{"formula": "Sr2AgBi", "sg": "P4/mmm", "case": "P4/mmm order with 33% unlike pairs", "xc": "r2SCAN meta-GGA", "density [g/cm^3]": 6.258, "average nearest-neighbor distance [angstrom]": 3.483}
{"formula": "C6N6Te3", "sg": "P21/m, monoclinic", "xc": "rVV10", "density [g/cm^3]": 3.614, "average nearest-neighbor distance [angstrom]": 1.448, "cell parameter a [angstrom]": 7.535, "lattice constant b [angstrom]": 6.303, "cell length c [angstrom]": 10.75, "conventional unit cell angle β [deg]": 104.1}
{"formula": "barium tantalum cobalt oxide (BaTaCoO6)", "sg": "P312, trigonal", "xc": "DFT (PBEsol)", "density [g/cm^3]": 6.111, "average nearest-neighbor distance [angstrom]": 1.955, "cell parameter a [angstrom]": 5.117, "cell length c [angstrom]": 5.671, "Co-site bond length averaged over the 6 nearest neighbours [angstrom]": 1.851}
{"formula": "SbAl3N4", "sg": "Cm", "xc": "r2SCAN meta-GGA", "density [g/cm^3]": 3.737, "average nearest-neighbor distance [angstrom]": 1.839, "cell parameter a [angstrom]": 10.82, "lattice constant b [angstrom]": 3.142, "cell length c [angstrom]": 7.337, "conventional unit cell angle β [deg]": 112.8}
{"formula": "Hf6MnAsP", "sg": "P-6, hexagonal", "case": "magnetic moments reversed on every other (10-10) plane", "xc": "DFT (PBEsol)", "density [g/cm^3]": 12.74, "average nearest-neighbor distance [angstrom]": 2.657}
{"formula": "Co2Rh5Pt", "sg": "I4/mmm", "xc": "DFT (PBEsol)", "density [g/cm^3]": 13.11, "average nearest-neighbor distance [angstrom]": 2.644, "cell parameter a [angstrom]": 5.289, "cell length c [angstrom]": 7.493, "Co-site bond length averaged over the 12 nearest neighbours [angstrom]": 2.646}
{"formula": "MgHg4S2Se3", "sg": "Imm2, orthorhombic", "xc": "r2SCAN meta-GGA", "density [g/cm^3]": 6.804, "average nearest-neighbor distance [angstrom]": 2.595, "cell parameter a [angstrom]": 4.287, "lattice constant b [angstrom]": 4.288, "cell length c [angstrom]": 29.95, "Mg-site bond length averaged over the 4 nearest neighbours [angstrom]": 2.570}
{"formula": "yttrium gallium selenide (Y3GaSe2)", "sg": "C2/m, monoclinic", "xc": "r2SCAN meta-GGA", "density [g/cm^3]": 5.514, "average nearest-neighbor distance [angstrom]": 2.883, "cell parameter a [angstrom]": 7.108, "lattice constant b [angstrom]": 12.31, "cell length c [angstrom]": 7.204, "conventional unit cell angle β [deg]": 109.1}
{"formula": "hafnium niobium nitride (Hf4NbN4)", "sg": "I4/m, tetragonal", "xc": "r2SCAN meta-GGA", "density [g/cm^3]": 12.67, "average nearest-neighbor distance [angstrom]": 2.213, "cell parameter a [angstrom]": 7.049, "cell length c [angstrom]": 4.551, "Nb-site bond length averaged over the 4 nearest neighbours [angstrom]": 2.255}
{"formula": "osmium silver copper oxide (OsAg2CuO4)", "sg": "P2/m, monoclinic", "xc": "r2SCAN meta-GGA", "density [g/cm^3]": 8.749, "average nearest-neighbor distance [angstrom]": 2.032, "cell parameter a [angstrom]": 5.628, "lattice constant b [angstrom]": 2.787, "cell length c [angstrom]": 6.934, "conventional unit cell angle β [deg]": 111.4}
{"formula": "potassium silver manganese chloride (KAgMnCl6)", "sg": "P312, trigonal", "xc": "r2SCAN meta-GGA", "density [g/cm^3]": 2.735, "average nearest-neighbor distance [angstrom]": 2.433, "cell parameter a [angstrom]": 6.686, "Ag-site bond length averaged over the 6 nearest neighbours [angstrom]": 2.717}
{"formula": "lead cadmium tin sulfide (Pb2CdSnS4)", "sg": "P4/mmm, tetragonal", "xc": "r2SCAN meta-GGA", "density [g/cm^3]": 6.489, "average nearest-neighbor distance [angstrom]": 2.804}
{"formula": "zinc gallium tin oxide (ZnGa2SnO6)", "sg": "R3, rhombohedral", "xc": "HSE06 hybrid DFT", "density [g/cm^3]": 6.646, "average nearest-neighbor distance [angstrom]": 1.952, "cell parameter a [angstrom]": 5.138, "cell length c [angstrom]": 13.76, "Ga-site bond length averaged over the 6 nearest neighbours [angstrom]": 2.018}
{"formula": "magnesium iron oxide (MgFe2O3)", "sg": "C2/m, monoclinic", "xc": "r2SCAN meta-GGA", "density [g/cm^3]": 5.322, "average nearest-neighbor distance [angstrom]": 2.067, "cell parameter a [angstrom]": 5.248, "lattice constant b [angstrom]": 8.938, "cell length c [angstrom]": 5.136, "conventional unit cell angle β [deg]": 107.6}
{"formula": "intermetallic TiCu7", "sg": "Fm-3m, cubic", "xc": "r2SCAN meta-GGA", "density [g/cm^3]": 8.347, "average nearest-neighbor distance [angstrom]": 2.588, "cell parameter a [angstrom]": 7.319, "Cu-site bond length averaged over the 12 nearest neighbours [angstrom]": 2.588}
{"formula": "bcc Li", "xc": "DFT (PBEsol)", "density [g/cm^3]": 0.572, "average nearest-neighbor distance [angstrom]": 2.969, "cell parameter a [angstrom]": 3.428, "Li-site bond length averaged over the 8 nearest neighbours [angstrom]": 2.969, "experiment": "density = 0.534 g/cm³ (specific gravity), a = 3.5 Å (bcc, 298 K)"}